First-principles data

We ran r²SCAN on AlZn₂Sc₆ (Immm) and found that its nearest neighbours (Zn–Zn) is 2.42 Å, its nearest neighbours (Sc–Zn) is 2.68 Å and its nearest neighbours (Sc–Al) is 2.91 Å.